| Formula | Symmetry | Case | Method | Remark | Result |
|---|---|---|---|---|---|
| PbB2O4 | P21/c | (101) surface | r²SCAN | - | surface energy 0.46 J/m² |
| Co$_{5}$Ir$_{13}$Mn$_{2}$ | Cm | - | r²SCAN | the magnetic order is undecided | largest atomic moment 3.60 μB; magnetisation 0.29 T; size of the spin polarisation at Fermi level 4 %; lead of parallel spins over the best other order -70 meV per magnetic atom |